Computed values

At the rev-vdW-DF2//r2SCAN+rVV10 level, the etch step (*Ge)(*Si)(*SiH)GeH + HF(g) → (*Si)(*SiH)GeHF + *GeH (HF breaking the Ge-Ge back bond) on (2×1) Si0.5Ge0.5(100) with one hydrogen atom chemisorbed on each atom of the surface dimers (at the Ge that starts bonded to H at 1.54, Si at 2.40, Si at 2.46 and Ge at 2.44 Å, whose 2.44 Å bond breaks, 1.22 nm² cell) (remark: r2SCAN+rVV10 missed its lab check on barriers; one random arrangement of the alloy) shows an activation barrier (from the adsorbed state) of 1.64 eV, a transition-state energy (relative to the separated reactants) of 1.44 eV and a reverse barrier of 0.95 eV.
According to HSE06-D3(BJ)//r2SCAN+rVV10, the reaction O-H* + BF3 → O-BF2* + HF (first ligand exchange) on hydroxylated α-Al2O3(0001), with 15.3 bridging OH per nm² (1.37 nm² cell) (remark: r2SCAN+rVV10 missed its lab check on barriers; a higher saddle may lie on the way) has an activation barrier (from the adsorbed state) of 1.25 eV, a transition-state energy (relative to the separated reactants) of -0.24 eV, a reverse barrier (from an intermediate) of 0.92 eV and an overall barrier (largest rise from any state to a later one, desorption included) of 1.31 eV.
At the r2SCAN+rVV10 level, the reaction BH3 → BH2* + H* (dissociative adsorption) on bare Al(111) (1.10 nm² cell) (remark: this method missed its lab check on barriers) shows an activation barrier (from the adsorbed state) of 1.28 eV, a transition-state energy (relative to the separated reactants) of -0.33 eV and a reverse barrier of 0.42 eV.
According to HSE06-D3(BJ)//r2SCAN+rVV10 with a CCSD(T) cluster correction, the etch step (*Si)2(*SiH)SiH + HCl(g) → (*Si)2SiHCl + *SiH2 (HCl breaking the Si-Si dimer bond; biaxially strained by +2%) on Si(100)(2×1) with two H atoms per dimer (one on each Si) (1.23 nm² cell) (remark: r2SCAN+rVV10 missed its lab check on barriers) has an activation barrier (from the adsorbed state) of 1.67 eV and an overall barrier (largest rise from any state to a later one) of 1.67 eV.
According to RPBE//r2SCAN+rVV10, the etch step (*O)3Si(OH) + H2O(g) + H2O(g) → (*O)2Si(OH)2 + *OH + H2O(g) (H2O breaking the Si-O back bond, with a second H2O as the proton's relay) on α-quartz SiO2(10-10) with 7.6 vicinal silanols per nm² (1.31 nm² cell) (remark: r2SCAN+rVV10 missed its lab check on barriers; a lower path may exist) has an activation barrier (from the adsorbed state) of 3.01 eV, a transition-state energy (relative to the separated reactants) of 2.53 eV and a reverse barrier (from the adsorbed products) of 0.33 eV.
According to RPBE//r2SCAN+rVV10, the etch step (*Ge)2GeBr2 + HCl(g) → (*Ge)GeBr2Cl + *GeH (HCl breaking the Ge-Ge back bond; once the site has reacted with 1 Br2) on Ge(111) terminated with one Br per outermost Ge atom (1.25 nm² cell) (remark: r2SCAN+rVV10 missed its lab check on barriers; a barrierless path may exist; a higher saddle may lie on the way; an adsorbed atom starts beneath the surface; includes the strain of a crowded layer; other bonds change too; the path was followed in a higher electronic state; the saddle covers only a later part of the step) has an activation barrier (from the start of the path) of 1.53 eV and a transition-state energy (relative to the separated reactants) of -1.14 eV.
According to HSE06-D3(BJ)//r2SCAN+rVV10, the etch step (*N)SiF3 + HF(g) → *NH + SiF4(g) (HF breaking the last Si-N back bond; once the site has reacted with 2 HF) on β-Si3N4(0001) surface with 6.0 F atoms and 6.0 NH groups per nm² (1.50 nm² cell) (remark: r2SCAN+rVV10 missed its lab check on barriers) has an activation barrier (from the adsorbed state) of 1.24 eV, a transition-state energy (relative to the separated reactants) of 0.94 eV and a reverse barrier (from the adsorbed products) of 1.93 eV.
At the rev-vdW-DF2//r2SCAN+rVV10 level, the reaction In(CH3)3(g) → In(CH3)2* + CH3* (dissociative adsorption) at the two atoms of one dimer (bare As and bare As) on c(4×4)β reconstruction of clean GaAs(001) (the dimer is the middle one of its block, 1.28 nm² cell) (remark: r2SCAN+rVV10 missed its lab check on barriers) shows an activation barrier (from the adsorbed state) of 1.12 eV, a transition-state energy (relative to the separated reactants) of 0.61 eV, a reverse barrier of 1.73 eV and an overall barrier (largest rise from any state to a later one) of 1.12 eV.
At the r2SCAN+rVV10 level, the etch step *TaOCl2 + *Cl → TaOCl3(g) (the Ta is an adatom, and takes Cl from the terrace) on Ta(110) with 3.3 Cl per nm² on its terrace (1.23 nm² cell) (remark: not checked against measurements) shows an activation barrier of 0.91 eV, a reverse barrier (from an intermediate) of 0.29 eV and an overall barrier (largest rise from any state to a later one, desorption included) of 5.08 eV.
According to RPBE//r2SCAN+rVV10, the etch step *RuCl + *Cl → RuCl2(g) (the Ru is an adatom, and takes Cl from the terrace) on (110) surface of RuAl with 1.0 terrace Cl per nm² (1.00 nm² cell) (remark: not checked against measurements; a higher saddle may lie on the way; a lower path may exist; its electronic state is in doubt; r2SCAN+rVV10's magnetism here may be an artefact) has an activation barrier of 0.87 eV and a reverse barrier (from the adsorbed products) of 0.49 eV.
According to r2SCAN+rVV10, the reaction O-H* + Sn(OtBu)4 → O-Sn(OtBu)3* + tBuOH (first ligand exchange) on hydroxylated rutile-SnO2(110) carrying 4.7 terminal OH nm⁻² and 4.7 bridging OH nm⁻² (1.29 nm² cell) (remark: this method missed its lab check on barriers; no saddle was found; sensitive to the slab's thickness) has an activation barrier (from the start of the path) of 0.00 eV.
At the r2SCAN+rVV10 level, the etch step *In + *OH + HF(g) → *In-F + H2O(g) (HF turning OH into H2O) on hydroxylated bixbyite In2O3(111) with 3.4 bridging OH per nm² (1.78 nm² cell) (remark: not checked against measurements; no saddle was found; the barrier from the intact adsorbed state is unknown) shows an activation barrier (from the start of the path) of 0.00 eV.
At the RPBE//r2SCAN+rVV10 level, the ligand transfer F* + HI → I* + HF, which hands I to a top Al atom (originally bonded to 5 F) on fivefold-coordinated site on the α-AlF3 (01-12) surface (1.92 nm² cell) (remark: r2SCAN+rVV10 missed its lab check on barriers; a lower path may exist; no saddle was found) shows an activation barrier (from the adsorbed state) of 0.89 eV.
According to HSE06-D3(BJ)//r2SCAN+rVV10, the reaction H(g) + H* → H2(g) (abstraction by a radical) at a surface N atom on H-covered InN(000-1) (H on three top atoms in four, 1.30 nm² cell) (remark: r2SCAN+rVV10 missed its lab check on barriers; a lower path may exist) has an activation barrier (from the adsorbed state) of 0.36 eV, a transition-state energy (relative to the separated reactants) of 0.35 eV, a reverse barrier (from the adsorbed products) of 0.18 eV and an overall barrier (largest rise from any state to a later one, desorption included) of 0.36 eV.
According to RPBE//r2SCAN+rVV10, the ligand transfer F* + TiCl4 → Cl* + TiFCl3, which hands Cl to a top Zr atom (originally bonded to 5 F and 3 O; already with 2 Cl in place of as many F) on fluorinated (-111) surface of monoclinic ZrO2 with 18.0 F atoms per nm² (1.33 nm² cell) (remark: r2SCAN+rVV10 missed its lab check on barriers; a ligand has nearly transferred in the adsorbed state; a lower path may exist; other bonds change too; the saddle covers only part of the step; the starting surface has a lower form; the surface is metastable, as it has a lower form) has an activation barrier (from the adsorbed state) of 0.97 eV.
According to RPBE//r2SCAN+rVV10, the etch step *Al + *NH2 + HF(g) + NH3(g) → *Al-F + NH3(g) + NH3(g) (HF turning NH2 into NH3, with NH3 as the proton's relay) on AlN(10-10) with all top-layer Al and N atoms singly terminated by NH2 and H, respectively (0.93 nm² cell) (remark: not checked against measurements; a barrierless path may exist; a higher saddle may lie on the way; the saddle covers only a later part of the step) has an activation barrier (from the start of the path) of 0.56 eV and a transition-state energy (relative to the separated reactants) of -0.09 eV.
According to RPBE//r2SCAN+rVV10, the reaction W(CO)6 → W(CO)5* + CO* (dissociative adsorption) on Pt(111) clean surface (1.07 nm² cell) (remark: r2SCAN+rVV10 missed its lab check on barriers; its electronic state is in doubt) has an activation barrier (from the adsorbed state) of 0.10 eV, a transition-state energy (relative to the separated reactants) of 0.04 eV and a reverse barrier of 1.03 eV.
According to r2SCAN+rVV10, the reaction N2H4(g) → N2H3* + H* (dissociative adsorption; N2H3 goes to the Ga atom and H to the N atom) at two top atoms that face each other across a trough (bare Ga and bare N) on clean GaN(10-10) (1.32 nm² cell) (remark: this method missed its lab check on barriers) has an activation barrier (from the adsorbed state) of 0.14 eV, a transition-state energy (relative to the separated reactants) of -2.04 eV and a reverse barrier of 0.60 eV.
According to r2SCAN+rVV10, the ligand transfer Cl* + Ga(CH3)3 → CH3* + GaCl(CH3)2, which hands CH3 to a top Cu atom (originally bonded to 3 Cl) on CuCl(110) (1.60 nm² cell) (remark: this method missed its lab check on barriers; a higher saddle may lie on the way; a lower path may exist; other bonds change too; the whole slab distorted, so it may not be the real surface) has an activation barrier (from the adsorbed state) of 0.82 eV, a transition-state energy (relative to the separated reactants) of 0.20 eV and a reverse barrier (from the adsorbed products) of 0.70 eV.
At the rev-vdW-DF2//r2SCAN+rVV10 level, the reaction O-H* + SiH(NMe2)3 → O-SiH(NMe2)2* + HNMe2 (first ligand exchange) on hydroxylated wz-ZnO(0001) with 5.6 bridging OH per nm² (1.08 nm² cell) (remark: r2SCAN+rVV10 missed its lab check on barriers; a higher saddle may lie on the way; a more strongly bound state lies off this path; the polar slab has an unscreened field) shows an activation barrier (largest rise from a minimum to a saddle) of 0.53 eV.
At the rev-vdW-DF2 on r2SCAN+rVV10 geometries level, the reaction Si-O + H2 → Si-H + H-O of one molecule with one Si-O bond in amorphous ZrSiO4 (mean over 3 typical bonds) (remark: barely checked against measurements; a learned potential made the glass; probably about 0.2 eV too low, to judge by coupled cluster on molecules; the search is unsure in glasses with a metal; at some sites the attacked bond doesn't fully break; at some sites it includes the molecule's move from another atom, where it may react more easily) shows an activation barrier (from the molecule's lowest state beside the bond) of 2.18 eV.
At the rev-vdW-DF2//r2SCAN+rVV10 level, the reaction GeCl4(g) → GeCl3* + Cl* (dissociative adsorption; GeCl3 goes to the Ge atom and Cl to the Sn atom) at the two atoms of one dimer (bare Ge and bare Sn) on otherwise H-covered Ge(001)-2×1 (2.56 nm² cell) (remark: r2SCAN+rVV10 missed its lab check on barriers; the saddle covers only part of the step) shows an activation barrier (from the adsorbed state) of 0.17 eV and a transition-state energy (relative to the separated reactants) of -0.26 eV.
According to RPBE//r2SCAN+rVV10, the reaction GaCl3(g) → GaCl2* + Cl* (dissociative adsorption; GaCl2 goes to the P atom and Cl to the Ga atom) at two bonded surface atoms (bare Ga and bare P) on bare GaP(110) (1.25 nm² cell) (remark: r2SCAN+rVV10 missed its lab check on barriers) has an activation barrier (from the adsorbed state) of 0.61 eV, a transition-state energy (relative to the separated reactants) of -0.51 eV, a reverse barrier of -0.08 eV and an overall barrier (largest rise from any state to a later one) of 0.69 eV.
At the RPBE//r2SCAN+rVV10 level, the reaction Cl* + AlMe2* → AlMe2Cl (ligand's removal by a reducing agent's fragment; following AlMe2Cl → AlMe2* + Cl*; the grafted Al is bonded to four W of the surface) on W(110) clean surface (1.13 nm² cell) (remark: not checked against measurements; the starting surface has a lower form) shows an activation barrier of 0.35 eV and an overall barrier (largest rise from any state to a later one, desorption included) of 1.24 eV.
At the ωB97M-V//r2SCAN+rVV10 level, the etch step *In + *PH2 + HBr(g) → *In-Br + PH3(g) (HBr turning PH2 into PH3; once the site has reacted with 2 HBr) on bare InP(110) surface (1.47 nm² cell) (remark: not checked against measurements; a lower path may exist; the reference surface relaxed to a lower form) shows an activation barrier (from the adsorbed state) of 0.16 eV, a transition-state energy (relative to the separated reactants) of -0.21 eV and a reverse barrier (from the adsorbed products) of 1.73 eV.
At the r2SCAN+rVV10 level, the reaction Ti(NMe2)3* → Ti(NMe2)2* + NMe2* (further dissociation; following Ti(NMe2)4 → Ti(NMe2)3* + NMe2*; the grafted Ti is bonded to four Mo of the surface) on Mo(110) clean surface (1.12 nm² cell) (remark: not checked against measurements) shows an activation barrier of 0.65 eV and a reverse barrier of 0.24 eV.